First-principles data

Ra2TlTaO6 (Fm-3m), Sn substituting for Tl, 1 in 4
functional: r²SCAN
lattice constant a: 8.520 angstrom
mean distance between the dopant and its 6 nearest neighbours: 2.145 angstrom
relative change in volume per atom: 0.058 %

Pd2Au3CuSn6 (10-10) (P-3m1, no. 164), film 7.2 angstroms in thickness
functional: HSE
work function: 4.2 eV

RbNaCdO2 (001) (C2/c, no. 15), film 9.6 angstroms in thickness
functional: DFT-LDA
VBM depth below vacuum: 3.7 eV

Sr4CaO5 (I4/m, no. 87)
functional: HSE
theoretical largest energy gap near the Fermi level: 4.884 eV
theoretical HOMO-LUMO gap: 4.884 eV

In3Ga2Al2As7 (I-4m2, no. 119), neutral As-site vacancy (V_As) (next to 2 Al and 2 In), 28-atom supercell, referenced to the pure elements
functional: WC
remark: doubtful: it includes the strain energy of another functional's geometry
E_form: 2.7 eV

TaCo3 (100) (I4/mmm, no. 139), film 3.6 angstroms in thickness
functional: HISS
remark: doubtful: it includes the strain energy of another functional's geometry
surface energy σ: 1.8 J m-2

lead(II) sulfite (PbSO3) (P21/m, no. 11)
functional: DFT-LDA
remark: doubtful: it includes the strain energy of another functional's geometry
formation energy from the elements: -1.6 eV/atom
expt.: PbSO3 (phase not stated): formation enthalpy = -669.9 kJ/mol (298 K)

La2NiGa8 (Cmmm)
functional: HSE
DOS within ~0.4 eV of EF: 0.328 states/eV per atom

LuMn2C2 (Fddd, no. 70)
functional: r²SCAN
volume: 11 Å³/atom

Mg5La2Y (I4/mmm), (110) surface, 7.7 Å film
functional: r²SCAN
theoretical bandgap: 0.0 eV

CsRbAg2ZrTe4 (P2, no. 3), Bi at the Te position (Bi_Te) (site 1 of 2), 1 out of 16
functional: SCAN0
remark: doubtful
theoretical largest energy gap near the Fermi level: 1.702 eV

Mo2Ru3Ni3 (P-6m2, no. 187)
functional: r2SCAN+rVV10+SOC
DOS within ~0.4 eV of EF: 0.789 states/eV per atom